DFT results

the reaction SiH2N(CH3)2* → SiHN(CH3)2* + H* on Si-terminated TiSi(210) (axes b < c < a) by r2SCAN+rVV10//rev-vdW-DF2 (remark: the same calculation in rev-vdW-DF2 missed its lab check) → activation barrier from the adsorbed reactant 0.34 eV
superlattice of alternating (100) layers of anatase TiO2 and SnO2, period of 1 + 1 cation planes, relaxed to zero stress by DFT-LDA (remark: not checked against measurements) → energy relative to 0.5 anatase TiO2 + 0.5 rutile SnO2 219.0 meV per formula unit
amorphous InGaZnO_x (In/Ga/Zn molar ratio 2/1/1), Ga atom (bonded to 5 O; 2.85 Å from the defect) at an O vacancy (charge +2; the missing O was bonded to 2 In and 2 Zn; nearest metals Zn at 2.2 Å, Zn at 2.4 Å, In at 2.5 Å, In at 2.7 Å and Ga at 2.9 Å) by r2SCAN meta-GGA (remark: such values missed their lab check; a learned potential made the glass; includes a lasting rearrangement of the glass; the sign means little, as η is near 1) → quadrupole coupling C_Q of ⁷¹Ga 10.0 MHz, field-gradient asymmetry η 0.97
EtCpH adsorbed on Si-terminated CoSi2(111), EtCpH: 1-ethylcyclopentadiene by rev-vdW-DF2 → zero-point energy change on adsorption 0.04 eV, net Bader charge on the adsorbate -1.18 e, work function change on adsorption (one adsorbate per 1.12 nm²) -0.77 eV, highest harmonic wavenumber of the adsorbate 3059 cm-1
cubic Y2O3 (space group Ia-3), F on O's site, charge 0, spin 1/2, about C1 symmetry, nucleus: Y with 6 O at 2.24 to 2.37 Å, 3.67 Å from the atom with the most spin by r2SCAN on HSE06 geometries (remark: hardly checked against measurements for such a metal; this charge is never the stable one; the orbital term is left out, and may be large; the isotropic part lacks core polarization) → isotropic ⁸⁹Y hyperfine coupling a -18.5 MHz, axial ⁸⁹Y hyperfine coupling b (A∥ = a + 2b) -2.92 MHz
gas-phase reaction Mg(Me-amd)2 + H2O → Mg(OH)(Me-amd) + HMe-amd, Me-amd: N,N'-dimethylacetamidinato by ωB97M(2)//PBE0-D3(BJ) (remark: not checked against measurements; the saddle lies below the separated products; the reactants first form a complex; the barrier from the reactants' complex may be much higher) → activation enthalpy at 298 K (one step, from separated reactants) -42.0 kJ/mol
rutile germanium oxide (space group P42/mnm), RTA, 300 K by r2SCAN + Boltzmann transport (3- and 4-phonon and isotope scattering) → phonon mean free path (below which 10% of the heat is carried) 10 nm, phonon mean free path (below which 50% of the heat is carried) 70 nm, phonon mean free path (below which 90% of the heat is carried) 1000 nm
single Ga impurity atom in a bond-switched amorphous SiO2 network at ordinary density, charge state +2, E_F at midgap, averaged over the lowest-energy site of each cell by DD-PBE0 on r2SCAN geometries (remark: not checked against measurements; the glass is a bond-switching model) → solution energy (against a free Ga atom) 0.13 eV
W(110) (clean surface), reaction Ru(tmm)(CO)3 → Ru(tmm)(CO)2* + CO* (Ru(tmm)(CO)3 = tricarbonyl(trimethylenemethane)ruthenium) at a full inhibitor layer of butanal (bound by butanal → C4H7O* + ½ H2; 4.0 per nm²), 1.48 nm² slab cell, gas phase at 10 Pa by transition-state theory on rev-vdW-DF2//r2SCAN+rVV10 (remark: not checked against measurements; the inhibitors move aside, over an unknown barrier; the product can fall back, so it assumes a further step that takes 1 s; with estimated vibrations) → log10 of the net rate per site in s⁻¹, ignoring competing reactions (150 °C) -16.1, log10 of the net rate per site in s⁻¹, ignoring competing reactions (250 °C) -16.3, log10 of the net rate per site in s⁻¹, ignoring competing reactions (350 °C) -16.3
the reaction Rh(CH2CHCH2)2(CH2CHCH)* → Rh(CH2CHCH2)2* + CH2CHCH* on Si-terminated MnP-type RhSi(011) (axes b < a < c) by harmonic transition-state theory on rev-vdW-DF2 (remark: this method missed its lab check on barriers; the saddle has no imaginary mode on a rigid slab; the barrier may be too low, as DFT didn't follow the whole path) → log10 of the forward rate constant in s⁻¹ (200 °C) 5.5, log10 of the forward rate constant in s⁻¹ (300 °C) 6.9, log10 of the forward rate constant in s⁻¹ (400 °C) 7.9, log10 of the backward rate constant in s⁻¹ (300 °C, per site at unit coverages) 0.2
isolated neutral F–Ti atom pair, lowest state found, referenced to the free atoms by scalar-relativistic CCSD(T) (remark: not checked against measurements) → interaction energy (1.5 Å apart) -4.110 eV
glassy HfO2, reaction Hf-O + H2 → Hf-H + H-O of one molecule with one Hf-O bond, one bond selected for low E_TS, r = 2.35 Å, CN(attacked Hf) = 6 O, CN(leaving O) = 3 Hf, θ(Hf–O–Hf) = 101° and 139° relative to the bond by transition-state theory on r2SCAN+rVV10 (remark: not checked against measurements; a learned potential made the glass; may be several orders of magnitude too high; the search is unsure in glasses with a metal; no tunnelling or back reaction) → log10 of the rate constant in s⁻¹ (once the molecule is beside the bond, 25 °C) 8.2, log10 of the rate per bond in s⁻¹ (in equilibrium with the gas at 1 bar, 25 °C) -7.4
vacancy-compensated Ba-doped Pca2₁ Hf0.5Zr0.5O2, Ba on 3.12% of cation sites and vacancies on 1.56% of O sites, zero external stress, single Zr16Hf15BaO63 SQS cell, concerted ferroelectric switching by O migration across the cation layers via Pbcm by DFT-LDA (remark: not checked against measurements) → switching barrier 141.4 meV per formula unit, energy of the reversed state relative to the start, with the dopants left in place 0.5 meV per formula unit, spontaneous polarization (half the charge switched along c) 63.8 μC/cm²
substitutional N at a site 0.7 Å below the Mo(111) surface, N moves off-site on relaxation by rev-vdW-DF2 (remark: this method missed its lab check on pure metals) → substitution energy (N taken from gaseous NH3 minus 3/2 H2, Mo returned to solid Mo) 0.75 eV, segregation energy (from the like site 5.2 Å deep, negative if this site is favored) -1.61 eV
the reaction O3* → O2* + O* on Rh(111) precovered with 4.0 Cl per nm², 1.01 nm² cell by optB88-vdW//rev-vdW-DF2 (remark: the same calculation in rev-vdW-DF2 missed its lab check on clean surfaces' barriers; an adsorbed state may be short-lived; it may split as it lands; a stray imaginary mode, so a lower structure may lie near; no saddle was found on the path) → energy of the proposed path's top above the adsorbed reactant 0.09 eV
the reaction hfac* → CF2C(O)CHC(CF3)O* + F* on Al-terminated θ-CuAl2(001), hfac: hexafluoroacetylacetonate by rev-vdW-DF2 (remark: not checked against measurements; the surface itself rearranges) → reaction energy (each species adsorbed separately) -1.74 eV